Calculations on Mg<sub>2</sub>VNi<sub>3</sub>Sb<sub>3</sub> (magnesium vanadium nickel antimonide) [Imm2] with DFT (r2SCAN) yield a cell volume per atom of 17 Å^3/atom.
Measurements on Cd1 Ge1 Se4 Tl2 (I-42m) find a band gap of 1.71 eV (tetragonal). Calculations on Cd1 Ge1 Se4 Tl2 [I-42m] (start: r²SCAN) with G0W0 from r2SCAN yield a minimum direct G0W0 band gap (r2SCAN starting point) of 1.55 eV and a G₀W₀/r²SCAN gap difference E<sub>g</sub>(direct) − E<sub>g</sub>(fundamental) of 0.00 eV.
With DFT (r2SCAN), we obtain for Y<sub>2</sub>Os<sub>3</sub>Al intermetallic [P6<sub>3</sub>/mmc] a net magnetic moment μ of 0.2 Bohr magnetons per atom.
With DFT (r2SCAN), we obtain for La2CoOs3B4 [C2] a calculated density of 10.64 g/cc, a decomposition energy ΔE<sub>d</sub> (compound minus competing phases) of 4 meV per atom, a crystal binding energy relative to isolated atoms of 6.66 eV atom⁻¹ and a Fermi-level density of states of 0.29 per eV per atom.
With r2SCAN+rVV10, we obtain for Ba1 Pd1 S4 Se2 [P4<sub>2</sub>/m] a cell volume per atom of 25 Å^3/atom.
With r2SCAN+U, we obtain for NaCoZr<sub>2</sub>F<sub>11</sub> (sodium cobalt zirconium fluoride) [C2/m] (remark: the magnetic order is undecided) a net magnetic moment μ of 0.2 Bohr magnetons per atom.
Calculations on NaSr2GdTe4 [I-4m2] with r2SCAN+rVV10 yield a calculated energy band gap of 1.2 eV.
Calculations on Li<sub>2</sub>Au<sub>4</sub>S<sub>3</sub> (lithium gold sulfide) [I-42m] with DFT (r2SCAN) yield a cell volume per atom of 20 Å^3/atom.
Calculations on RbCoI<sub>4</sub> (rubidium cobalt iodide) [P-1] with r2SCAN+U+rVV10 yield a net magnetic moment μ of 0.0 Bohr magnetons per atom.
With r2SCAN+rVV10, we obtain for Ag<sub>2</sub>SrI<sub>4</sub> (silver strontium iodide) [R3m] an enthalpy of formation of -0.9 eV atom⁻¹.
With r2SCAN+rVV10, we obtain for MnAl2Te4 [P-42m] a cell volume per atom of 31 Å^3/atom.
With DFT (r2SCAN), we obtain for TiVO2 [R-3m] (no spin) an enthalpy of formation of -2.1 eV atom⁻¹.
Calculations on WP<sub>2</sub> (tungsten phosphide) [Cmc2<sub>1</sub>] with DFT (r2SCAN) yield an enthalpy of formation of -0.4 eV atom⁻¹.
Calculations on TbPdZn intermetallic [P-62m] with DFT-PBE yield a calculated density of 9.15 g/cc, a decomposition energy ΔE<sub>d</sub> (compound minus competing phases) of -46 meV per atom and a Fermi-level density of states of 0.73 per eV per atom.
Calculations on KCu3O4 [P4/mmm] with DFT (r2SCAN) yield a highest magnetic moment on any atom of 0.53 μB, a magnetization of 0.00 T and a magnetic energy difference ΔE = E<sub>other</sub> − E<sub>FM</sub> (lowest-energy other order) of -99 meV per magnetic atom.
Calculations on NbSeBr2 [C2/m] with r2SCAN+rVV10 yield a calculated energy band gap of 0.7 eV.
With DFT (r2SCAN), we obtain for CsAgF<sub>3</sub> (cesium silver fluoride) [I4/mcm] a highest magnetic moment on any atom of 0.42 μB, a magnetization of 0.00 T and a magnetic energy difference ΔE = E<sub>other</sub> − E<sub>FM</sub> (lowest-energy other order) of -26.2 meV per magnetic atom.
Calculations on Cs<sub>2</sub>LiCoCl<sub>6</sub> (cesium lithium cobalt chloride) [Pnnm] with r2SCAN+rVV10 yield a cell volume per atom of 25 Å^3/atom.
With r2SCAN+rVV10, we obtain for Ba1 Ge3 Mn1 O9 [P-6c2] a cell volume per atom of 14 Å^3/atom.
Calculations on KCoO<sub>2</sub> (potassium cobalt oxide) [I-42d] with hybrid DFT (HSE06) yield a calculated energy band gap of 2.8 eV.
Calculations on La2 O8 Sb1 Ta1 [P-1] with hybrid DFT (HSE06) yield a net magnetic moment μ of 0.0 Bohr magnetons per atom.
Calculations on Al(SeO<sub>3</sub>)Br·6H<sub>2</sub>O [R3] with r2SCAN+rVV10 yield a cell volume per atom of 9 Å^3/atom.
With r2SCANh, we obtain for RaAlSiH [P63mc] a calculated energy band gap of 1.0 eV.
With DFT-PBE, we obtain for CaB<sub>12</sub> (calcium boride) [Fm-3m] an enthalpy of formation of -0.1 eV atom⁻¹.
Calculations on Ni$_4$LaSrP$_4$ [#123] (spin-unpolarized) with DFT (r2SCAN) yield a bulk modulus B<sub>0</sub> of 95 GPa.
Calculations on LaZnBiSb (lanthanum zinc bismuth antimonide) [P4/nmm] with DFT (r2SCAN) yield a calculated energy band gap of 0.0 eV.
Experiment gives TlCl (cubic, Pm-3m) a bulk modulus of 23.6 GPa (single crystal, 293 K, from single-crystal elastic constants). Calculations on TlCl (thallium chloride) [Fm-3m] with DFT (r2SCAN) yield a bulk modulus B<sub>0</sub> of 22 GPa.
With DFT (r2SCAN), we obtain for Fe1 I1 Li1 O6 [P312] a highest magnetic moment on any atom of 1.64 μB.
Calculations on I2 O12 Sr5 [P1] (without spin polarization) with DFT-PBE yield a calculated density of 4.84 g/cc and a crystal binding energy relative to isolated atoms of 4.36 eV atom⁻¹.
With DFT (r2SCAN), we obtain for SrAg<sub>2</sub> intermetallic [P6/mmm] a bulk modulus B<sub>0</sub> of 42 GPa.
Calculations on O5 Te2 Tm2 Zr2 [I4/mmm] with r2SCAN+rVV10 yield a cell volume per atom of 19 Å^3/atom.
With DFT (r2SCAN), we obtain for CeRhSi<sub>2</sub> (cerium rhodium silicide) [Cmcm] an enthalpy of formation of -1.0 eV atom⁻¹.